DD-RSH-CAM predicts that Va_Se in Cu3 Ga3 Se2 Te4 (C2) (2a (0, 0.25, 0)) has a (0/-) defect level above the top of the valence band of 0.99 eV, a (0/-) defect level below the bottom of the conduction band of 0.68 eV, a (-/2-) defect level above the top of the valence band of 1.10 eV and a (-/2-) defect level below the bottom of the conduction band of 0.57 eV.

HSE06 hybrid DFT gives Mg_Li in lithium tungsten oxide Li₄WO₅ (P1̄) (1a (0, 0, 0)) (remark: further charges may be stable) a (+/0) defect level above the top of the valence band of 4.38 eV and a (+/0) defect level below the bottom of the conduction band of 0.68 eV.

r²SCAN with HSE06 band edges gives Ba_K in K1 P3 Si2 (C2/c) (8f site at (0.17, 0.44, 0.43)) (remark: further charges may be stable) a (+/0) defect level above the top of the valence band of 1.64 eV and a (+/0) defect level below the bottom of the conduction band of 0.04 eV.

r2SCAN meta-GGA gives Al_Hf–Zr_Hf in monoclinic HfO₂ a (0/-) defect level above the top of the valence band of 0.17 eV.